DFT results

Task: estimate the HSE06 result for the C-C pair (C_O–C_O) in corundum (alumina) (charge -1, spin 1/2, about C1 symmetry, nucleus: O with 4 Al at 1.83 to 2.10 Å, 3.56 Å from the atom with the most spin) (remark: the sign means little, as η is near 1).
Answer: ¹⁷O quadrupole coupling constant -1.95 MHz and nuclear quadrupole coupling asymmetry η 0.95

Task: estimate the r²SCAN on HSE06 geometries result for the Al-N pair (Al_In–N_O) in cubic indium oxide (charge 0, spin 1/2, on the In site with 6 O at a mean 2.18 Å, about C1 symmetry, nucleus: O with 4 In at 2.16 to 2.21 Å, 2.86 Å from the atom with the most spin).
Answer: ¹⁷O quadrupole coupling constant 0.92 MHz and spin-up minus spin-down electron count in the atom's Voronoi cell 0.038 electrons

Task: estimate the r²SCAN on HSE06 geometries result for the La-Nb pair (La_Zr–Nb_Zr) in m-zirconia (charge -1, spin 1/2, about C1 symmetry, nucleus: O with 1 Nb at 2.15 Å and 3 Zr at 2.16 to 2.27 Å, 2.15 Å from the atom with the most spin).
Answer: ¹⁷O quadrupole coupling constant -0.96 MHz and spin-up minus spin-down electron count in the atom's Voronoi cell 0.026 electrons

Q: What does r²SCAN on HSE06 geometries give for the F-Si pair (F_O–Si_Hf) in m-hafnium oxide (charge 0, spin 1/2, on the O site with 3 Hf at a mean 2.08 Å, about C1 symmetry, nucleus: O with 3 Hf at 2.09 to 2.16 Å, 2.49 Å from the atom with the most spin) (remark: the sign means little, as η is near 1)?
A: The ¹⁷O quadrupole coupling constant is 0.37 MHz.

Task: estimate the r²SCAN on HSE06 geometries result for C on O's site next to Mg on Ga's site in β-Ga2O3 [C2/m] (charge 0, spin 1/2, on the O site with 3 Ga at a mean 1.91 Å and the Ga site with 6 O at a mean 2.00 Å, about C1 symmetry, nucleus: O with 1 C at 1.42 Å and 2 Ga at 1.91 to 2.17 Å, 1.42 Å from the atom with the most spin).
Answer: ¹⁷O quadrupole coupling constant -7.52 MHz and spin-up minus spin-down electron count in the atom's Voronoi cell 0.126 electrons

Q: What does r²SCAN on HSE06 geometries give for the Al-Si pair (Al_Ge–Si_Ge) in argutite (germanium dioxide) (charge 0, spin 1/2, about Cs symmetry, nucleus: O with 1 Si at 1.78 Å and 2 Ge at 1.89 to 1.95 Å, 2.54 Å from the atom with the most spin, mean of 2 alike)?
A: The ¹⁷O quadrupole coupling constant is 6.65 MHz and the spin-up minus spin-down electron count in the atom's Voronoi cell is 0.038 electrons.

Task: estimate the PBEsol on HSE06 geometries result for the Al-W pair (Al_Zr–W_Hf) in ordered Hf0.5Zr0.5O2 [Pc] (polar orthorhombic phase, Hf and Zr in alternate (001) planes, charge -2, spin 3/2, about C1 symmetry, nucleus: O with 1 Hf at 2.03 Å and 2 Zr at 2.03 to 2.14 Å, 2.89 Å from the atom with the most spin) (remark: the sign means little, as η is near 1).
Answer: ¹⁷O quadrupole coupling constant 0.78 MHz

Q: What does r²SCAN on HSE06 geometries give for substitutional Fe on the Mg site in magnesium oxide [Fm-3m] (charge +2, spin 2, about D4h symmetry, nucleus: O with 1 Fe at 1.90 Å and 5 Mg at 2.14 to 2.39 Å, 1.9 Å from the atom with the most spin, mean of 4 alike)?
A: The ¹⁷O quadrupole coupling constant is -4.81 MHz and the spin-up minus spin-down electron count in the atom's Voronoi cell is 0.046 electrons.

Task: estimate the r²SCAN on HSE06 geometries result for substitutional Sb on the Y site in bixbyite yttrium oxide (charge +1, spin 1/2, on the Y site with 6 O at a mean 2.28 Å, about C3 symmetry, nucleus: O with 1 Sb at 2.12 Å and 3 Y at 2.32 to 2.40 Å, 2.12 Å from the atom with the most spin, mean of 3 alike) (remark: this charge is never the stable one).
Answer: ¹⁷O quadrupole coupling constant -4.48 MHz and spin-up minus spin-down electron count in the atom's Voronoi cell 0.079 electrons

Q: What does r²SCAN on HSE06 geometries give for substitutional F on the O site in zircon-type ZrSiO4 (charge 0, spin 1/2, about Cs symmetry, nucleus: O with 1 Si at 1.63 Å and 2 Zr at 2.20 to 2.26 Å, 2.26 Å from the atom with the most spin) (remark: this charge is never the stable one; the sign means little, as η is near 1)?
A: The ¹⁷O quadrupole coupling constant is 2.74 MHz.

Q: What does r²SCAN on HSE06 geometries give for substitutional Hg on the Si site in alpha-quartz silica (charge -1, spin 1/2, about C2 symmetry, nucleus: O with 1 Si at 1.59 Å and 1 Hg at 1.98 Å, 1.98 Å from the atom with the most spin, mean of 2 alike)?
A: The ¹⁷O quadrupole coupling constant is -6.23 MHz and the spin-up minus spin-down electron count in the atom's Voronoi cell is 0.123 electrons.

Q: What does PBEsol on HSE06 geometries give for substitutional Mn on the Hf site in hafnon (hafnium silicate) (charge +2, spin 5/2, about Cs symmetry, nucleus: O with 1 Si at 1.72 Å and 1 Mn at 2.07 Å, 2.07 Å from the atom with the most spin) (remark: the sign means little, as η is near 1)?
A: The ¹⁷O quadrupole coupling constant is 2.60 MHz.

Q: What does r²SCAN on HSE06 geometries give for the N-H pair (N_O–H_i) in hexagonal lanthanum oxide (charge +1, spin 1/2, on the O site with 6 La at a mean 2.73 Å, about C1 symmetry, nucleus: O with 4 La at 2.39 to 2.49 Å and 1 H at 2.41 Å, 3.02 Å from the atom with the most spin) (remark: this charge is never the stable one)?
A: The ¹⁷O quadrupole coupling constant is -1.07 MHz and the spin-up minus spin-down electron count in the atom's Voronoi cell is 0.035 electrons.

Q: What does r²SCAN on HSE06 geometries give for the Ti-O pair (Ti_Si–O_i) in 4H-silicon carbide [P63mc] (4H polytype, charge +1, spin 1/2, on the quasi-cubic site of Si, about Cs symmetry, nucleus: O with 1 C at 1.37 Å, 1 Si at 1.69 Å and 1 Ti at 1.93 Å, part of the defect, 1.37 Å from the atom with the most spin)?
A: The ¹⁷O quadrupole coupling constant is 8.78 MHz and the spin-up minus spin-down electron count in the atom's Voronoi cell is 0.066 electrons.

Q: What does r²SCAN on HSE06 geometries give for the Al-F pair (Al_Ti–F_O) in rutile titanium dioxide (charge -1, spin 1/2, about C1 symmetry, nucleus: O with 1 Al at 1.88 Å and 2 Ti at 1.89 to 1.98 Å, 1.98 Å from the atom with the most spin)?
A: The ¹⁷O quadrupole coupling constant is 1.82 MHz and the spin-up minus spin-down electron count in the atom's Voronoi cell is -0.006 electrons.